| Formula | Symmetry | Case | Method | Result |
|---|---|---|---|---|
| single Mg atom on free-standing monolayer 1H-MoSe2 with one Se of the top layer substituted by O | - | where the adatom comes to rest after approaching the upper face | r2SCAN+rVV10 | Bader effective charge of Mg, positive for electron loss 0.96 e; Hirshfeld magnetic moment of Mg 0.00 Bohr magnetons; total magnetic moment 0.0 Bohr magnetons; minimum Mg–O distance 1.98 Å |
| W2C | P-31m | Mg migration by the vacancy mechanism, on W's site, paired with a vacancy of W | r2SCAN | Bader charge of Mg in the lowest-energy configuration 1.66 e; μ(Mg) in the lowest-energy state 0 Bohr magnetons; defect relaxation volume in the ground state -2.7 Å3; shortest Mg-C distance in the lowest-energy state 2.14 Å |